Simulation summary

We ran rev-vdW-DF2 on cluster of 6 Sb atoms on Si(111) terminated by a single H on each top Si atom (lowest form found, unreacted with the surface) (remark: the same calculation in r2SCAN+rVV10 missed its lab check; rests on an intact structure that is metastable against reacting with the surface) and found that its energy gain per atom on clustering of isolated adatoms (positive if clustering is favourable) is 2.29 eV, its energy cost of splitting off one atom as an isolated adatom is 2.82 eV, its average binding energy per atom of the supported cluster, free-atom reference (positive = bound) is 2.48 eV, its fragmentation energy, N → 4 + 2 atoms, both fragments adsorbed is 1.25 eV and its fragmentation energy, N → 3 + 3 atoms, both fragments adsorbed is 2.71 eV.
When Rh2 on F-terminated α-Al2O3(0001) (bridging F density 15.3 nm⁻²) (lowest form found, unreacted with the surface) is calculated with r²SCAN+rVV10 (remark: this method missed its lab check), the energy gain per atom on clustering of isolated adatoms (positive if clustering is favourable) is 1.24 eV, the energy cost of splitting off one atom as an isolated adatom is 2.49 eV, the formation energy per atom relative to the bulk metal is 4.35 eV and the average binding energy per atom of the supported cluster, free-atom reference (positive = bound) is 1.43 eV.